Calculated properties

At the rev-vdW-DF2 level, a (100) film of MgHf2Ni2 (about 7 Å thick (on the ordered crystal's own axes), with Ti for the outermost Hf) shows a density of states within about 0.2 eV of the Fermi level of 1.030 states/eV per atom, a spin polarisation near the Fermi level of 4.41 % and a largest spin moment on one atom of 0.111 μB.

At the HSEsol level, the (100) surface of TiTa2Ge2 (P4/mbm) (6.7 Å film) shows a density of states within about 0.2 eV of the Fermi level of 0.680 states/eV per atom.